DFT results

When Nb$_{2}$WZn (P4/mmm) is calculated with r2SCAN, the 4d orbital population per Nb atom (occupied states) is 4.4, the occupied Nb 4d band center relative to the Fermi level is -2.33 eV, the 5d orbital population per W atom (occupied states) is 5.0, the occupied W 5d band center relative to the Fermi level is -2.36 eV, the 3d orbital population per Zn atom (occupied states) is 9.9 and the occupied Zn 3d band center relative to the Fermi level is -7.37 eV.

We ran r²SCAN+rVV10 on La$_{2}$Ru$_{2}$I (P6$_{3}$/mmc) and found that its shortest Ru–Ru distance is 2.50 Å, its minimum lanthanum–ruthenium bond distance d$_{min}$ is 3.06 Å and its minimum lanthanum–iodine bond distance d$_{min}$ is 3.56 Å.

We ran r2SCAN on Mg5Au4Zn4 (I4/m) and found that its elastic stiffness C16 is 2.7 GPa.

When NiSnSe (Pca2$_{1}$) is calculated with HSE06, the computed band gap including spin-orbit coupling is 0.00 eV.

When Mg5Au6 (Immm) is calculated with r2SCAN, the 5d orbital population per Au atom (occupied states) is 9.8 and the occupied Au 5d band center relative to the Fermi level is -4.85 eV.

When Nb$_{3}$V$_{3}$Pt$_{2}$ (Pmm2) is calculated with r2SCAN, the total magnetic moment per atom is 0.07 μ_B/atom.

We ran r2SCAN on potarite (PdHg) and found that its real dielectric function ε$_{1}$(633 nm) is -2.4 and its imaginary part of the dielectric constant at a wavelength of 633 nm is 13.

When La2NiRh3Sb4 (P-4m2) is calculated with r2SCAN, the V$_{zz}$ at the La nucleus is 2.36 ×10²¹ V/m², the EFG asymmetry (La) is 0.80, the magnitude of the La quadrupole coupling constant is 11.8 MHz, the highest La NQR frequency is 2.35 MHz, the V$_{zz}$ at the Ni nucleus is -0.27 ×10²¹ V/m² and the EFG asymmetry (Ni) is 0.00.

When RuIrB$_{2}$ (P$\bar{6}$m2) is calculated with r2SCAN, the avg. Bader charge (Ru) is 0.05 e, the avg. Bader charge (Ir) is -0.30 e and the avg. Bader charge (B) is 0.13 e.

When AgCoF$_{5}$ (C2/m) is calculated with r²SCAN+U, the hole band mass in a direction inclined at 2° to [001] is 1.9 m₀, the m$_{h}$* along b is 2.2 m₀ and the hole effective mass m$_{h}$* at 2° from the (100) normal is 3.4 m₀.

We ran r2SCAN on Rh$_{2}$ZrGa (Fm$\bar{3}$m) and found that its minimum rhodium–gallium bond distance d$_{min}$ is 2.72 Å and its minimum rhodium–zirconium bond distance d$_{min}$ is 2.72 Å.

We ran r2SCAN on K$_{2}$Pt(CN)$_{4}$I$_{2}$ (P2$_{1}$/c) and found that its first-order pressure coefficient of the electronic gap is -95.8 meV/GPa, its computed bandgap volume deformation potential α$_{V}$ is 1.12 eV, its computed hydrostatic deformation potential of the lowest direct gap (dE/d ln V) is 1.09 eV and its bulk modulus of elasticity is 11.7 GPa.

When Cs$_{3}$CeAc$_{3}$Se$_{8}$ (R$\bar{3}$m) is calculated with r²SCAN+rVV10, the avg. Bader charge (Cs) is 0.80 e, the avg. Bader charge (Ce) is 1.88 e, the avg. Bader charge (Ac) is 2.01 e and the avg. Bader charge (Se) is -1.29 e.

When Zr5As2Te4 (R-3m) is calculated with r²SCAN+rVV10, the ε$_{2}$^inter(3 eV) is 10 and the ε$_{2}$^inter(5 eV) is 8.9.

We ran r2SCAN on ScVP (Pnma) and found that its average volume per atom is 15.2 Å³/atom.

When Sr$_{3}$AlN$_{3}$ (P6$_{3}$/m) is calculated with r²SCAN shifted to the HSE06 gap, the computed offset of the absorption onset above the band gap is 0.40 eV, the direct optical absorption onset E$_{onset}$ at 10 μm⁻¹ is 2.64 eV, the direct absorption coefficient at 589 nm is 5.6 per μm and the ideal solar cell efficiency for a 0.5 μm thick absorber with direct absorption only is 20.1 %.

We ran r²SCAN+rVV10 on Ba2AgZn3Sb4 (P-4m2) and found that its CIELAB lightness is 73, its color coordinate a* is -2, its CIELAB b* is -6 and its C* is 6.

We ran r²SCAN+U on TaWO$_{5}$ (C2/c) and found that its density-of-states mass of conduction electrons is 1.9 m₀, its electron effective density of states (Nc) at room temperature is 6.7e+19 cm⁻³, its E(next same-spin CB) − E(lowest CB) is 0.00 eV, its hole effective mass is 3.3 m₀, its hole DOS effective mass is 7.3 m₀ and its VB effective density of states at room temperature is 4.9e+20 cm⁻³.

When TlMgInBr$_{6}$ (P312) is calculated with r²SCAN+rVV10, the valence-band separation E$_{v1}$ − E$_{v2}$ is 0.65 eV.

We ran r²SCAN+rVV10 on BaLaPd$_{2}$Sb$_{2}$ (P$\bar{3}$m1) and found that its ΔH$_{f}$ is -1.16 eV atom⁻¹.

We ran r2SCAN on CePdPb (P-62m) and found that its 6s orbital population per Pb atom (occupied states) is 1.5, its occupied Pb 6s band center relative to the Fermi level is -9.00 eV, its 6p orbital population per Pb atom (occupied states) is 2.7 and its occupied Pb 6p band center relative to the Fermi level is -2.49 eV.

When ScMgPdAl (F$\bar{4}$3m) is calculated with r2SCAN, the g(E$_{F}$) is 0.23 per eV per atom.

We ran r2SCAN on BaAu$_{2}$In$_{2}$ (Pnma) and found that its real dielectric function ε$_{1}$(633 nm) is -10 and its imaginary part of the dielectric constant at a wavelength of 633 nm is 12.

When Sc$_{2}$Pt$_{2}$GeSi$_{3}$ (Cm) is calculated with r2SCAN, the mean Bader atomic volume of scandium is 10.8 Å^3, the mean Bader atomic volume of platinum is 22.9 Å^3, the mean Bader atomic volume of germanium is 18.4 Å^3 and the mean Bader atomic volume of silicon is 15.0 Å^3.

We ran r²SCAN+rVV10 shifted to the HSE06 gap on Sr$_{3}$Sb$_{2}$Te$_{2}$S$_{4}$ (R$\bar{3}$m) and found that its ordinary refractive index at 589 nm is 4.21 and its index of refraction along c at a wavelength of 589 nm is 3.48.

We ran r²SCAN shifted to the HSE06 gap on Fr2Mg3F8 (C2/m) and found that its long-wavelength refractive index is 1.46, its electronic part of the relative permittivity (ε$_{el}$) is 2.14, its n(589 nm) is 1.47, its static electronic birefringence is 0.013, its birefringence at a wavelength of 589 nm is 0.013 and its Abbe no. is 87.

When CeIrAl (Pnma) is calculated with r2SCAN, the resistivity × MFP, worst axis is 47.7 ×10⁻¹⁶ Ω m².

When Rb$_{4}$Ba$_{2}$SnP$_{4}$ (Cc) is calculated with r²SCAN+rVV10, the average volume per atom is 34.3 Å³/atom.

When Rb$_{4}$Ge(P$_{2}$S$_{6}$)$_{2}$ (C2/c) is calculated with r²SCAN+rVV10, the valence-band separation E$_{v1}$ − E$_{v2}$ is 0.00 eV.

When ThInH (Cmcm) is calculated with r2SCAN, the average volume per atom is 19.9 Å³/atom.

When RbNb(AsO$_{4}$)$_{2}$ (C2/m) is calculated with r2SCAN, the first-order pressure coefficient of the electronic gap is -82.4 meV/GPa, the computed bandgap volume deformation potential α$_{V}$ is 1.62 eV, the computed hydrostatic deformation potential of the lowest direct gap (dE/d ln V) is 1.48 eV and the bulk modulus of elasticity is 19.7 GPa.

When Mg$_{2}$WRh$_{5}$B$_{2}$ (P4/mbm) is calculated with r2SCAN, the wavelength of the reflectance dip is 570 nm and the reflectivity at the dip wavelength is 45 %.